Calculated properties

At the HSE06 hybrid DFT level, a C atom (bonded to 4 Si at 1.91 to 1.94 Å; 3.1 Å from the defect's centre; 0.5 Å into the 4H-SiC from the interface at the C face (000-1) of 4H-SiC) at a C dangling bond (backed by three Si) with N in place of the C (charge 0; 0.9 Å into the 4H-SiC from the interface at the C face (000-1) of 4H-SiC) in a stack of 4H-SiC with SiO2 films on its polar faces (remark: one small model of the interface) shows a carbon partial atomic charge (IAO scheme, ground state) of -1.06 e.